Calculated properties

Sr2GaO3H (space group I4mm) by HSE => calculated band gap 4.5 eV
Y3SiC (space group Pm-3m), using the Sc3SiC cell parameters by r²SCAN => density of states within about 0.2 eV of the Fermi level 0.303 states/eV per atom
TlInS (thallium indium sulfide) (space group Cmcm), biaxially strained by -1.6% in the (001) plane by HSE => volume 28 Å³/atom
ZnAlPSe (space group R3m), biaxially strained by +0.8% in the (0001) plane by r²SCAN => volume 22 Å³/atom
Mg2PbSiP4 (space group I-4) by rVV10 => elastic Debye temperature 322.8 K
ZnMoN2 (zinc molybdenum nitride) (space group P6_3mc), biaxially strained by +3% in the (10-10) plane by GGA-PBEsol (remark: without LO-TO splitting) => highest zone-center phonon frequency 770 cm-1
skutterudite cobalt triantimonide, under 0.5 GPa pressure by GGA-PBEsol => lowest optical phonon at the zone centre (negative if imaginary) 78.83 cm⁻¹, mean lattice thermal conductivity at 300 K 11.61 W/(m K), mean lattice thermal conductivity at 300 K with a single isotope of each element 11.75 W/(m K); vs experiment: CoSb3 (skutterudite, Im-3) at ambient pressure: thermal conductivity 5 W/(m K) (300 K)
BiSbTe3 (space group Pmn2_1) by LDA => calculated smallest direct gap 0.569 eV
TaW3N4 (tantalum tungsten nitride) (space group Amm2) by GGA-PBEsol => density of states within about 0.2 eV of the Fermi level 0.453 states/eV per atom, shear modulus (Hill average) 197.3 GPa, Young's modulus (Hill average) 507.1 GPa, Poisson's ratio (Hill average) 0.285, longitudinal speed of sound in a polycrystal 6.393 km/s, transverse speed of sound in a polycrystal 3.506 km/s
GeSi5 (space group P2/m) by r²SCAN => bulk modulus 94 GPa
Li2SiS3 (space group Cmc2_1) by GW (G0W0 from HSE06) => calculated band gap 5.2 eV
In3AlSb3As (space group Cm) by EV93 => calculated smallest direct gap 0.445 eV